compound & case & functional & remark & infrared intensity (per cell, field normal to the surface) [km/mol] \\
\hline
hydroxylated (101) face of α-cristobalite SiO2 with 4.9 OH nm⁻² present as single silanols & band of the O-H stretch of hydrogen-bonded OH bonded to Si (one mode per cell) at the reacting site after the step In-O-H* + HfCl4 → In-O-HfCl3* + HCl (earlier: InMe3 binds at O-H and loses Me as CH4, then H2O replaces the grafted group's Me with OH, releasing CH4 (twice)), in-plane cell area of 1.6 nm² & r²SCAN+rVV10 & not checked against measurements; the product may have lower forms & 400 \\